{"compound": "cubic Al1 Ni1", "space_group": "Pm-3m, #221", "system": "W solute, element-rich limits at μ_i = μ_i(pure element) or where a vacancy formation energy reaches zero, other compounds neglected", "method": "r2SCAN meta-GGA", "remark": "this method missed its lab check; this route is in doubt", "Ni-rich equilibrium activation enthalpy of diffusion via V_Ni, with its most stable site as the zero of energy [eV]": 5.28, "activation energy for Ni-vacancy-mediated diffusion at equilibrium under Al-rich conditions, referenced to the most stable site [eV]": 2.68}